crystal, symmetry, theory, result
Rb3Np2S7, Cmmm, r²SCAN+rVV10, average Bader charge of Rb 0.84 e; average Bader charge of Np 1.99 e; average Bader charge of S -0.93 e
Rh3Ir, I4/mmm, DFT-r2SCAN, average Bader charge of Rh 0.05 e; average Bader charge of Ir -0.16 e
Mg2Ir5AlSi2, P4/mbm, DFT-r2SCAN, average Bader charge of Mg 1.67 e; average Bader charge of Ir -1.71 e; average Bader charge of Al 2.09 e; average Bader charge of Si 1.56 e
YSc6Te8, Fm-3m, r²SCAN+rVV10, average Bader charge of Y 1.73 e; average Bader charge of Sc 1.56 e; average Bader charge of Te -1.38 e
LaCuAgSi2, I-4m2, DFT-r2SCAN, average Bader charge of La 1.53 e; average Bader charge of Cu -0.16 e; average Bader charge of Ag -0.48 e; average Bader charge of Si -0.44 e
C24H30B2N2O2, P-1, r²SCAN+rVV10, average Bader charge of C 0.04 e; average Bader charge of H 0.02 e; average Bader charge of B 2.14 e; average Bader charge of O -1.36 e; average Bader charge of N -1.47 e
LiBaClF2, Cmcm, DFT-r2SCAN, average Bader charge of Li 0.92 e; average Bader charge of Ba 1.69 e; average Bader charge of Cl -0.85 e; average Bader charge of F -0.88 e
CaMgAuAl, Cmc2_1, DFT-r2SCAN, average Bader charge of Ca 1.36 e; average Bader charge of Mg 1.36 e; average Bader charge of Au -3.01 e; average Bader charge of Al 0.29 e
Sr2Pt2O7, Fd-3m, DFT-r2SCAN, average Bader charge of Sr 1.62 e; average Bader charge of Pt 1.80 e; average Bader charge of O -0.98 e
Pd3Pt4Au2, P3m1, DFT-r2SCAN, average Bader charge of Pd 0.09 e; average Bader charge of Pt -0.07 e; average Bader charge of Au 0.01 e
BiHgTeI, P3m1, r²SCAN+rVV10, average Bader charge of Bi 0.88 e; average Bader charge of Hg 0.00 e; average Bader charge of Te -0.43 e; average Bader charge of I -0.45 e
BaAg2U2S7, I4/mmm, r²SCAN+rVV10, average Bader charge of Ag 0.49 e; average Bader charge of Ba 1.58 e; average Bader charge of U 2.15 e; average Bader charge of S -0.98 e